Calculations on the gas-phase dissociation SiF(NHMe) → SiF + NHMe with ωB97M-V//ωB97X-D3(BJ) (remark: not checked against measurements) yield a bond dissociation energy at 0 K of 4.44 eV. With CCSD(T)//ωB97X-D3(BJ), we obtain for the reaction ZrF(OH)₃(g) → Zr(OH)₃(g) + F(g) (remark: not checked against measurements) a bond dissociation energy at 0 K of 6.71 eV. With PBE0-D3(BJ)//ωB97X-D3(BJ), we obtain for the gas-phase dissociation GeCl3(dmae) → GeCl3 + dmae (dmae: 2-dimethylaminoethoxo) (remark: not checked against measurements) a bond dissociation energy at 0 K of 3.49 eV. With CCSD(T)//ωB97X-D3(BJ), we obtain for the reaction SiHClI(g) → SiClI(g) + H(g) (remark: not checked against measurements) a bond dissociation energy at 0 K of 2.05 eV.